Relaxed structures from a DFT study of a W vacancy near the interface of h-BN on monolayer WSe2

They can include metastable forms and reference structures, such as a clean host or a free molecule. Learned potentials proposed many of the starting structures, and made any amorphous part.

A periodic cell (B84N84Se32W15, charge -1, net moment 3 μB), relaxed in HSE06+D3(BJ):
215
Lattice="13.1978 0 0 0 11.4296 0 0 0 16.7688" pbc="T T T"
Se 0.893 1.278 1.623
Se 4.333 1.286 1.609
Se 7.592 1.304 1.571
Se 10.824 1.309 1.575
Se 2.61 4.042 1.63
Se 5.956 4.161 1.575
Se 9.21 4.16 1.58
Se 12.472 4.162 1.577
Se 0.972 6.965 1.575
Se 4.245 6.955 1.574
Se 7.564 7.014 1.588
Se 10.854 7.008 1.587
Se 5.904 9.857 1.596
Se 9.215 9.863 1.586
Se 12.518 9.858 1.599
Se 2.618 9.929 1.706
W 9.208 0.345 3.236
W 5.982 0.351 3.233
W 12.434 0.352 3.239
W 0.853 3.147 3.237
W 4.371 3.153 3.235
W 7.581 3.203 3.235
W 10.841 3.208 3.237
W 2.607 6.006 3.236
W 5.919 6.051 3.235
W 9.209 6.057 3.236
W 12.501 6.054 3.237
W 0.944 8.844 3.237
W 4.285 8.836 3.235
W 7.568 8.914 3.235
W 10.858 8.909 3.237
Se 2.611 4.042 4.842
Se 2.618 9.928 4.767
Se 0.885 1.281 4.861
Se 4.324 1.283 4.851
Se 7.589 1.303 4.898
Se 10.82 1.309 4.899
Se 5.955 4.161 4.895
Se 9.209 4.16 4.892
Se 12.471 4.162 4.897
Se 0.973 6.964 4.898
Se 4.246 6.956 4.897
Se 7.563 7.015 4.883
Se 10.853 7.008 4.886
Se 5.904 9.859 4.873
Se 9.214 9.863 4.886
Se 12.517 9.857 4.876
B 2.705 0.169 8.282
B 9.304 0.169 8.305
N 4.119 0.439 8.287
N 10.718 0.44 8.3
B 0.349 0.987 8.267
B 6.947 0.986 8.281
N 1.764 1.258 8.288
N 8.363 1.258 8.305
B 4.59 1.8 8.263
B 11.19 1.801 8.284
N 6.005 2.074 8.277
N 12.602 2.075 8.283
B 2.234 2.617 8.27
B 8.833 2.618 8.287
N 3.648 2.89 8.269
N 10.247 2.891 8.285
B 6.474 3.434 8.284
B 13.074 3.434 8.287
N 1.29 3.706 8.277
N 7.889 3.706 8.284
B 4.118 4.25 8.278
B 10.718 4.251 8.293
N 5.532 4.524 8.304
N 12.131 4.524 8.315
B 1.762 5.066 8.278
B 8.361 5.067 8.285
N 3.176 5.34 8.274
N 9.775 5.34 8.288
B 6.004 5.883 8.299
B 12.603 5.883 8.306
N 0.819 6.154 8.298
N 7.418 6.155 8.298
B 3.648 6.7 8.273
B 10.247 6.701 8.284
N 5.063 6.972 8.293
N 11.662 6.972 8.301
B 1.291 7.516 8.271
B 7.889 7.516 8.278
N 2.704 7.788 8.264
N 9.303 7.789 8.277
B 5.533 8.333 8.273
B 12.132 8.333 8.278
N 0.348 8.605 8.268
N 6.947 8.605 8.274
B 3.175 9.15 8.263
B 9.774 9.15 8.284
N 4.59 9.421 8.267
N 11.188 9.421 8.277
B 0.82 9.967 8.268
B 7.418 9.967 8.284
N 2.233 10.238 8.283
N 8.832 10.239 8.309
B 5.061 10.783 8.271
B 11.662 10.782 8.278
N 6.476 11.055 8.278
N 13.075 11.055 8.271
N 2.703 0.173 11.621
N 9.302 0.173 11.621
B 4.117 0.445 11.621
B 10.716 0.445 11.621
N 0.347 0.989 11.621
N 6.945 0.989 11.62
B 1.761 1.262 11.621
B 8.359 1.262 11.621
N 4.589 1.806 11.62
N 11.188 1.806 11.621
B 6.002 2.078 11.62
B 12.602 2.078 11.621
N 2.232 2.622 11.621
N 8.831 2.622 11.621
B 3.646 2.894 11.621
B 10.245 2.894 11.621
N 6.474 3.439 11.62
N 13.073 3.439 11.621
B 1.29 3.711 11.621
B 7.888 3.711 11.62
N 4.117 4.255 11.621
N 10.716 4.255 11.621
B 5.531 4.527 11.62
B 12.131 4.527 11.621
N 1.761 5.072 11.621
N 8.36 5.071 11.62
B 3.175 5.343 11.621
B 9.774 5.343 11.621
N 6.003 5.888 11.62
N 12.602 5.888 11.621
B 0.818 6.16 11.621
B 7.417 6.16 11.62
N 3.646 6.704 11.621
N 10.245 6.704 11.621
B 5.06 6.977 11.621
B 11.659 6.976 11.621
N 1.289 7.521 11.621
N 7.888 7.521 11.62
B 2.703 7.793 11.621
B 9.302 7.793 11.621
N 5.532 8.337 11.62
N 12.13 8.337 11.621
B 0.347 8.61 11.621
B 6.946 8.609 11.62
N 3.175 9.153 11.621
N 9.774 9.153 11.621
B 4.589 9.426 11.621
B 11.188 9.426 11.621
N 0.818 9.97 11.621
N 7.417 9.97 11.62
B 2.232 10.242 11.621
B 8.831 10.242 11.621
N 5.06 10.786 11.62
N 11.659 10.786 11.621
B 6.474 11.059 11.62
B 13.073 11.059 11.621
B 9.303 0.171 14.936
N 10.717 0.442 14.943
N 8.362 1.26 14.935
N 5.531 4.526 14.936
N 12.13 4.526 14.929
B 6.003 5.885 14.941
B 12.602 5.886 14.937
N 0.818 6.157 14.945
N 7.417 6.157 14.943
N 5.062 6.975 14.947
N 11.661 6.975 14.941
N 8.831 10.241 14.932
B 2.704 0.172 14.96
N 4.118 0.442 14.953
B 0.349 0.989 14.977
B 6.947 0.989 14.958
N 1.763 1.26 14.955
B 4.589 1.803 14.977
B 11.189 1.804 14.96
N 6.004 2.077 14.961
N 12.602 2.077 14.962
B 2.233 2.619 14.972
B 8.832 2.62 14.954
N 3.647 2.893 14.972
N 10.246 2.893 14.958
B 6.474 3.436 14.955
B 13.073 3.436 14.957
N 1.289 3.708 14.965
N 7.888 3.709 14.957
B 4.117 4.252 14.963
B 10.717 4.254 14.95
B 1.761 5.068 14.964
B 8.36 5.069 14.956
N 3.175 5.342 14.967
N 9.774 5.343 14.954
B 3.647 6.702 14.969
B 10.246 6.703 14.958
B 1.29 7.518 14.971
B 7.888 7.518 14.963
N 2.704 7.79 14.977
N 9.303 7.791 14.964
B 5.532 8.335 14.967
B 12.131 8.335 14.965
N 0.347 8.607 14.974
N 6.946 8.608 14.966
B 3.174 9.152 14.978
B 9.773 9.153 14.958
N 4.589 9.423 14.974
N 11.188 9.424 14.965
B 0.819 9.969 14.975
B 7.417 9.969 14.957
N 2.232 10.24 14.959
B 5.06 10.785 14.969
B 11.661 10.785 14.965
N 6.475 11.057 14.962
N 13.074 11.057 14.972

A periodic cell (B84N84Se32W15, charge -2, net moment 2 μB), relaxed in HSE06+D3(BJ):
215
Lattice="13.1978 0 0 0 11.4296 0 0 0 16.7688" pbc="T T T"
Se 0.898 1.313 1.504
Se 4.354 1.252 1.63
Se 7.635 1.253 1.586
Se 10.87 1.277 1.558
Se 2.695 4.032 1.595
Se 6.022 4.107 1.58
Se 9.27 4.133 1.578
Se 12.524 4.134 1.558
Se 1.034 6.895 1.586
Se 4.334 6.897 1.594
Se 7.632 6.987 1.594
Se 10.925 6.988 1.586
Se 5.94 9.827 1.638
Se 9.288 9.824 1.592
Se 12.649 9.834 1.622
Se 2.692 9.797 1.712
W 9.277 0.303 3.235
W 12.53 0.381 3.205
W 4.405 3.132 3.231
W 0.949 3.152 3.192
W 7.653 3.158 3.237
W 10.901 3.168 3.222
W 2.68 5.942 3.239
W 6.009 5.988 3.241
W 9.282 6.03 3.237
W 12.553 6.002 3.235
W 7.638 8.88 3.248
W 10.947 8.883 3.236
W 6.015 0.332 3.261
W 1.096 8.761 3.252
W 4.327 8.758 3.278
Se 1.056 1.21 4.724
Se 2.676 4.006 4.847
Se 12.646 9.853 4.84
Se 4.395 1.258 4.895
Se 7.661 1.262 4.898
Se 10.901 1.275 4.884
Se 6.02 4.097 4.894
Se 9.283 4.127 4.886
Se 12.547 4.102 4.879
Se 1.028 6.877 4.899
Se 4.338 6.857 4.906
Se 7.637 6.977 4.89
Se 10.929 6.985 4.886
Se 2.704 9.652 4.947
Se 5.962 9.825 4.886
Se 9.3 9.828 4.887
B 2.685 0.177 8.289
B 9.284 0.178 8.301
N 4.099 0.448 8.3
N 10.698 0.449 8.291
B 0.331 0.995 8.254
B 6.927 0.995 8.286
N 1.744 1.267 8.285
N 8.343 1.267 8.31
B 4.571 1.808 8.263
B 11.17 1.81 8.266
N 5.986 2.083 8.287
N 12.583 2.083 8.26
B 2.214 2.626 8.263
B 8.813 2.627 8.283
N 3.628 2.899 8.271
N 10.227 2.899 8.278
B 6.454 3.443 8.284
B 13.055 3.443 8.269
N 1.27 3.715 8.27
N 7.87 3.715 8.285
B 4.098 4.259 8.279
B 10.698 4.26 8.282
N 5.512 4.532 8.308
N 12.111 4.532 8.305
B 1.742 5.075 8.278
B 8.341 5.076 8.283
N 3.156 5.348 8.283
N 9.755 5.349 8.285
B 5.983 5.892 8.305
B 12.584 5.892 8.303
N 0.799 6.163 8.306
N 7.398 6.164 8.305
B 3.627 6.71 8.286
B 10.228 6.71 8.281
N 5.043 6.981 8.311
N 11.642 6.981 8.305
B 1.272 7.525 8.281
B 7.869 7.525 8.28
N 2.685 7.796 8.29
N 9.284 7.798 8.278
B 5.512 8.342 8.285
B 12.114 8.342 8.276
N 0.329 8.614 8.277
N 6.927 8.614 8.285
B 3.154 9.159 8.271
B 9.755 9.159 8.278
N 4.57 9.43 8.283
N 11.169 9.43 8.273
B 0.801 9.976 8.273
B 7.398 9.976 8.287
N 2.212 10.248 8.308
N 8.812 10.248 8.308
B 5.04 10.791 8.28
B 11.642 10.791 8.267
N 6.456 11.064 8.288
N 13.055 11.064 8.267
N 2.683 0.185 11.621
N 9.281 0.185 11.619
B 4.096 0.457 11.623
B 10.696 0.457 11.616
N 0.326 1.001 11.614
N 6.925 1.001 11.623
B 1.74 1.273 11.617
B 8.338 1.273 11.62
N 4.568 1.818 11.623
N 11.167 1.818 11.613
B 5.981 2.09 11.623
B 12.581 2.089 11.614
N 2.211 2.634 11.617
N 8.81 2.634 11.618
B 3.625 2.906 11.621
B 10.224 2.906 11.616
N 6.453 3.45 11.623
N 13.052 3.45 11.613
B 1.269 3.722 11.616
B 7.867 3.722 11.621
N 4.097 4.267 11.622
N 10.695 4.267 11.615
B 5.511 4.539 11.624
B 12.11 4.539 11.615
N 1.74 5.083 11.619
N 8.339 5.083 11.621
B 3.154 5.355 11.622
B 9.753 5.355 11.619
N 5.982 5.9 11.625
N 12.581 5.9 11.617
B 0.797 6.172 11.619
B 7.396 6.172 11.624
N 3.625 6.716 11.625
N 10.224 6.716 11.62
B 5.039 6.988 11.626
B 11.638 6.988 11.619
N 1.269 7.532 11.622
N 7.867 7.532 11.624
B 2.683 7.805 11.624
B 9.281 7.804 11.622
N 5.511 8.349 11.627
N 12.11 8.349 11.62
B 0.326 8.621 11.621
B 6.924 8.621 11.625
N 3.154 9.165 11.626
N 9.753 9.165 11.621
B 4.568 9.438 11.626
B 11.167 9.437 11.619
N 0.797 9.982 11.62
N 7.396 9.981 11.625
B 2.212 10.254 11.622
B 8.81 10.254 11.622
N 5.039 10.798 11.626
N 11.638 10.798 11.617
B 6.453 11.07 11.625
B 13.053 11.07 11.617
B 9.283 0.189 14.937
N 10.696 0.459 14.932
N 1.743 1.277 14.93
N 8.341 1.277 14.934
B 11.169 1.821 14.945
N 12.58 2.094 14.934
N 10.225 2.91 14.944
B 13.052 3.453 14.941
B 10.697 4.271 14.941
N 5.51 4.543 14.94
N 12.109 4.543 14.913
N 9.754 5.36 14.949
B 5.982 5.903 14.948
B 12.582 5.903 14.93
N 0.797 6.174 14.937
N 7.396 6.174 14.945
N 5.041 6.992 14.95
N 11.64 6.992 14.933
N 8.81 10.258 14.938
B 2.683 0.188 14.954
N 4.097 0.459 14.952
B 0.328 1.007 14.964
B 6.926 1.006 14.966
B 4.569 1.819 14.982
N 5.984 2.094 14.965
B 2.212 2.636 14.96
B 8.811 2.638 14.953
N 3.626 2.909 14.966
B 6.453 3.454 14.963
N 1.268 3.725 14.95
N 7.868 3.726 14.956
B 4.096 4.269 14.965
B 1.74 5.085 14.959
B 8.339 5.087 14.958
N 3.154 5.359 14.963
B 3.626 6.72 14.974
B 10.226 6.721 14.957
B 1.27 7.535 14.973
B 7.868 7.535 14.971
N 2.683 7.807 14.981
N 9.282 7.809 14.966
B 5.511 8.353 14.978
B 12.112 8.353 14.965
N 0.327 8.624 14.97
N 6.926 8.625 14.974
B 3.153 9.17 14.991
B 9.753 9.17 14.965
N 4.568 9.44 14.983
N 11.167 9.441 14.965
B 0.799 9.986 14.973
B 7.396 9.986 14.969
N 2.211 10.258 14.953
B 5.039 10.802 14.981
B 11.641 10.802 14.961
N 6.455 11.075 14.971
N 13.053 11.075 14.961

A periodic cell (B84N84Se32W15, charge -2), relaxed in HSE06+D3(BJ):
215
Lattice="13.1978 0 0 0 11.4296 0 0 0 16.7688" pbc="T T T"
Se 0.898 1.214 1.528
Se 4.324 1.23 1.638
Se 7.611 1.234 1.568
Se 10.842 1.217 1.578
Se 2.614 4.002 1.583
Se 5.952 4.061 1.6
Se 9.217 4.093 1.581
Se 12.487 4.072 1.568
Se 4.253 6.824 1.577
Se 0.95 6.88 1.595
Se 10.844 6.934 1.592
Se 7.544 6.954 1.591
Se 2.612 9.699 1.649
Se 9.182 9.783 1.591
Se 12.512 9.763 1.579
Se 5.808 9.825 1.673
W 9.213 0.261 3.237
W 12.508 0.26 3.202
W 0.921 3.067 3.203
W 4.287 3.134 3.239
W 7.609 3.111 3.242
W 10.854 3.126 3.225
W 2.601 5.898 3.238
W 5.933 5.955 3.243
W 9.196 5.99 3.238
W 12.488 5.952 3.233
W 0.917 8.778 3.24
W 7.537 8.842 3.246
W 10.847 8.844 3.234
W 5.973 0.396 3.259
W 4.153 8.677 3.255
Se 1.059 1.123 4.709
Se 5.816 9.817 4.836
Se 4.373 1.246 4.91
Se 7.637 1.238 4.921
Se 10.875 1.212 4.868
Se 2.595 3.987 4.876
Se 5.952 4.058 4.885
Se 9.23 4.089 4.89
Se 12.506 4.05 4.876
Se 4.251 6.806 4.912
Se 0.944 6.874 4.88
Se 7.55 6.949 4.894
Se 10.85 6.933 4.878
Se 2.615 9.641 4.904
Se 9.193 9.786 4.887
Se 12.514 9.784 4.877
B 2.706 0.19 8.288
B 9.305 0.191 8.304
N 4.119 0.461 8.301
N 10.719 0.461 8.297
B 0.351 1.007 8.252
B 6.948 1.007 8.286
N 1.764 1.279 8.283
N 8.363 1.279 8.312
B 4.591 1.821 8.265
B 11.191 1.822 8.266
N 6.006 2.096 8.287
N 12.603 2.095 8.258
B 2.235 2.638 8.265
B 8.834 2.639 8.284
N 3.649 2.911 8.273
N 10.248 2.912 8.277
B 6.475 3.455 8.286
B 13.075 3.456 8.268
N 1.29 3.728 8.274
N 7.89 3.728 8.287
B 4.119 4.271 8.28
B 10.719 4.273 8.279
N 5.532 4.545 8.308
N 12.132 4.545 8.303
B 1.762 5.088 8.279
B 8.361 5.088 8.284
N 3.177 5.361 8.283
N 9.776 5.362 8.282
B 6.004 5.905 8.303
B 12.604 5.905 8.299
N 0.82 6.176 8.304
N 7.419 6.176 8.305
B 3.648 6.722 8.281
B 10.248 6.722 8.277
N 5.063 6.994 8.303
N 11.662 6.994 8.299
B 1.292 7.537 8.277
B 7.89 7.537 8.278
N 2.705 7.809 8.284
N 9.304 7.81 8.277
B 5.532 8.355 8.279
B 12.134 8.354 8.275
N 0.349 8.626 8.275
N 6.948 8.627 8.279
B 3.174 9.171 8.27
B 9.775 9.172 8.281
N 4.59 9.442 8.281
N 11.189 9.442 8.278
B 0.821 9.988 8.27
B 7.418 9.988 8.283
N 2.233 10.26 8.304
N 8.832 10.26 8.31
B 5.061 10.803 8.277
B 11.662 10.803 8.271
N 6.476 11.076 8.284
N 13.075 11.076 8.265
N 2.702 0.197 11.619
N 9.301 0.197 11.619
B 4.116 0.47 11.622
B 10.716 0.469 11.617
N 0.346 1.014 11.614
N 6.944 1.014 11.623
B 1.76 1.286 11.617
B 8.358 1.286 11.62
N 4.588 1.83 11.622
N 11.187 1.83 11.614
B 6.001 2.102 11.623
B 12.601 2.102 11.614
N 2.231 2.647 11.617
N 8.83 2.647 11.619
B 3.645 2.918 11.62
B 10.244 2.918 11.617
N 6.473 3.463 11.623
N 13.072 3.463 11.614
B 1.289 3.735 11.616
B 7.887 3.735 11.621
N 4.117 4.279 11.622
N 10.715 4.279 11.616
B 5.53 4.551 11.623
B 12.13 4.551 11.615
N 1.76 5.096 11.618
N 8.359 5.096 11.621
B 3.174 5.368 11.621
B 9.773 5.368 11.619
N 6.002 5.912 11.624
N 12.601 5.912 11.617
B 0.817 6.185 11.618
B 7.416 6.184 11.623
N 3.645 6.729 11.623
N 10.244 6.729 11.619
B 5.059 7.001 11.624
B 11.658 7.001 11.618
N 1.288 7.545 11.62
N 7.887 7.545 11.623
B 2.703 7.818 11.622
B 9.301 7.817 11.621
N 5.531 8.361 11.625
N 12.13 8.361 11.618
B 0.346 8.634 11.618
B 6.944 8.634 11.624
N 3.174 9.178 11.623
N 9.773 9.178 11.62
B 4.587 9.45 11.624
B 11.187 9.45 11.618
N 0.817 9.994 11.618
N 7.416 9.994 11.623
B 2.231 10.267 11.62
B 8.83 10.266 11.621
N 5.059 10.81 11.624
N 11.658 10.81 11.616
B 6.473 11.083 11.623
B 13.072 11.083 11.616
B 2.702 0.198 14.949
B 9.303 0.198 14.935
N 4.117 0.468 14.949
N 10.716 0.469 14.928
N 1.762 1.287 14.932
N 8.36 1.287 14.934
B 11.188 1.83 14.949
N 12.6 2.103 14.941
N 10.245 2.92 14.949
B 13.071 3.463 14.945
N 1.287 3.735 14.95
B 10.716 4.28 14.947
N 5.53 4.553 14.942
N 12.128 4.553 14.918
B 6.001 5.912 14.948
B 12.601 5.912 14.932
N 0.817 6.183 14.933
N 7.416 6.184 14.944
N 11.659 7.002 14.936
N 2.23 10.268 14.943
N 8.829 10.268 14.934
B 0.347 1.016 14.968
B 6.945 1.015 14.967
B 4.588 1.828 14.981
N 6.003 2.103 14.968
B 2.231 2.645 14.96
B 8.831 2.647 14.955
N 3.646 2.919 14.966
B 6.472 3.463 14.964
N 7.887 3.735 14.958
B 4.116 4.279 14.965
B 1.759 5.095 14.956
B 8.359 5.096 14.959
N 3.174 5.368 14.961
N 9.773 5.369 14.954
B 3.645 6.729 14.971
B 10.245 6.73 14.961
N 5.06 7.001 14.951
B 1.289 7.545 14.967
B 7.887 7.545 14.97
N 2.702 7.816 14.971
N 9.301 7.818 14.965
B 5.529 8.363 14.977
B 12.131 8.362 14.96
N 0.346 8.634 14.964
N 6.945 8.634 14.974
B 3.172 9.179 14.982
B 9.772 9.179 14.959
N 4.587 9.45 14.976
N 11.186 9.45 14.956
B 0.818 9.996 14.966
B 7.416 9.996 14.969
B 5.058 10.811 14.978
B 11.66 10.811 14.956
N 6.474 11.084 14.971
N 13.072 11.084 14.959

A periodic cell (B84N84Se32W15, charge -3, net moment 3 μB), relaxed in HSE06+D3(BJ):
215
Lattice="13.1978 0 0 0 11.4296 0 0 0 16.7688" pbc="T T T"
Se 1.009 1.194 1.613
Se 4.366 1.2 1.615
Se 7.662 1.214 1.581
Se 10.915 1.221 1.582
Se 2.691 3.972 1.623
Se 6.032 4.056 1.581
Se 9.292 4.078 1.591
Se 12.559 4.059 1.581
Se 1.043 6.85 1.584
Se 4.34 6.839 1.586
Se 7.642 6.935 1.596
Se 10.937 6.928 1.594
Se 2.7 9.707 1.615
Se 5.948 9.783 1.627
Se 9.297 9.78 1.596
Se 12.636 9.782 1.626
W 6.035 0.298 3.242
W 9.29 0.262 3.242
W 12.544 0.297 3.242
W 0.964 3.089 3.242
W 4.424 3.094 3.242
W 7.663 3.11 3.242
W 10.924 3.115 3.242
W 2.689 5.903 3.242
W 6.016 5.943 3.242
W 12.57 5.946 3.242
W 9.29 5.979 3.242
W 1.075 8.723 3.242
W 4.317 8.716 3.242
W 7.642 8.833 3.242
W 10.947 8.826 3.242
Se 1.01 1.194 4.871
Se 4.367 1.2 4.87
Se 7.662 1.214 4.903
Se 10.915 1.221 4.902
Se 2.691 3.972 4.861
Se 6.032 4.056 4.903
Se 9.292 4.078 4.893
Se 12.559 4.059 4.902
Se 1.043 6.85 4.9
Se 4.34 6.839 4.898
Se 7.642 6.935 4.889
Se 10.937 6.928 4.89
Se 2.7 9.707 4.868
Se 5.948 9.782 4.858
Se 9.297 9.78 4.888
Se 12.636 9.782 4.858
B 2.681 0.196 8.287
B 9.281 0.197 8.307
N 4.095 0.466 8.299
N 10.694 0.467 8.309
B 0.327 1.014 8.258
B 6.923 1.014 8.281
N 1.74 1.286 8.302
N 8.339 1.286 8.318
B 4.567 1.826 8.257
B 11.167 1.829 8.282
N 5.982 2.102 8.285
N 12.579 2.102 8.286
B 2.21 2.644 8.271
B 8.809 2.646 8.29
N 3.624 2.917 8.275
N 10.223 2.918 8.294
B 6.45 3.461 8.282
B 13.05 3.461 8.283
N 1.266 3.734 8.284
N 7.866 3.734 8.292
B 4.094 4.277 8.277
B 10.694 4.279 8.292
N 5.508 4.551 8.31
N 12.107 4.552 8.321
B 1.738 5.093 8.282
B 8.337 5.095 8.287
N 3.152 5.367 8.284
N 9.751 5.368 8.294
B 5.979 5.911 8.303
B 12.58 5.911 8.311
N 0.795 6.182 8.315
N 7.394 6.182 8.309
B 3.623 6.728 8.276
B 10.224 6.729 8.284
N 5.039 7 8.307
N 11.638 7 8.314
B 1.268 7.543 8.276
B 7.865 7.544 8.278
N 2.681 7.815 8.279
N 9.28 7.817 8.282
B 5.508 8.361 8.274
B 12.11 8.361 8.279
N 0.325 8.632 8.28
N 6.924 8.633 8.281
B 3.15 9.178 8.254
B 9.751 9.178 8.279
N 4.566 9.448 8.271
N 11.165 9.449 8.281
B 0.797 9.995 8.268
B 7.394 9.995 8.28
N 2.208 10.266 8.299
N 8.808 10.267 8.311
B 5.036 10.81 8.268
B 11.639 10.81 8.275
N 6.452 11.083 8.282
N 13.051 11.083 8.274
N 2.68 0.201 11.627
N 9.279 0.201 11.627
B 4.094 0.473 11.627
B 10.694 0.473 11.627
N 0.324 1.017 11.627
N 6.922 1.017 11.627
B 1.738 1.289 11.627
B 8.336 1.289 11.627
N 4.566 1.834 11.627
N 11.165 1.834 11.627
B 5.979 2.106 11.627
B 12.579 2.105 11.627
N 8.808 2.65 11.627
N 2.209 2.65 11.627
B 3.623 2.922 11.627
B 10.222 2.922 11.627
N 6.451 3.466 11.627
N 13.05 3.466 11.627
B 1.267 3.738 11.627
B 7.865 3.738 11.627
N 4.095 4.283 11.627
N 10.693 4.283 11.627
B 5.508 4.555 11.627
B 12.108 4.555 11.627
N 1.738 5.099 11.627
N 8.337 5.099 11.627
B 3.152 5.371 11.627
B 9.751 5.371 11.627
N 5.98 5.916 11.627
N 12.579 5.916 11.627
B 0.795 6.188 11.627
B 7.394 6.188 11.627
N 3.623 6.732 11.627
N 10.222 6.732 11.627
B 5.037 7.004 11.627
B 11.636 7.004 11.627
N 1.266 7.548 11.627
N 7.865 7.548 11.627
B 2.681 7.821 11.627
B 9.279 7.821 11.627
N 5.509 8.365 11.627
N 12.107 8.365 11.627
B 0.324 8.637 11.627
B 6.922 8.637 11.627
N 3.152 9.181 11.627
N 9.751 9.181 11.627
B 4.566 9.454 11.627
B 11.165 9.453 11.627
N 0.795 9.998 11.627
N 7.394 9.997 11.627
B 2.209 10.27 11.627
B 8.808 10.27 11.627
N 5.037 10.814 11.627
N 11.636 10.814 11.627
B 6.451 11.086 11.627
B 13.051 11.086 11.627
B 9.282 0.196 14.946
N 10.695 0.466 14.944
N 8.34 1.284 14.935
N 5.509 4.55 14.943
N 12.108 4.551 14.932
B 12.581 5.91 14.942
N 0.796 6.181 14.938
N 7.395 6.181 14.944
N 5.04 6.999 14.946
N 11.639 6.999 14.939
N 8.809 10.265 14.941
B 2.682 0.195 14.966
N 4.096 0.465 14.954
B 0.328 1.013 14.994
B 6.924 1.013 14.972
N 1.741 1.284 14.951
B 4.568 1.825 14.996
B 11.168 1.827 14.971
N 5.983 2.101 14.968
N 12.58 2.101 14.967
B 2.211 2.643 14.982
B 8.81 2.644 14.963
N 3.626 2.916 14.978
N 10.224 2.917 14.959
B 6.451 3.46 14.971
B 13.051 3.46 14.97
N 1.267 3.732 14.969
N 7.867 3.733 14.96
B 4.095 4.276 14.976
B 10.696 4.278 14.961
B 1.739 5.092 14.971
B 8.338 5.093 14.966
N 3.153 5.366 14.969
N 9.752 5.367 14.959
B 5.98 5.91 14.95
B 3.624 6.727 14.976
B 10.225 6.728 14.969
B 1.269 7.542 14.976
B 7.866 7.542 14.975
N 2.682 7.814 14.973
N 9.281 7.816 14.97
B 5.509 8.36 14.979
B 12.111 8.36 14.973
N 0.326 8.631 14.973
N 6.925 8.631 14.972
B 3.151 9.177 14.999
B 9.752 9.177 14.974
N 4.567 9.447 14.981
N 11.166 9.448 14.971
B 0.798 9.993 14.984
B 7.395 9.993 14.973
N 2.209 10.265 14.953
B 5.037 10.809 14.985
B 11.64 10.809 14.978
N 6.453 11.082 14.971
N 13.052 11.082 14.979
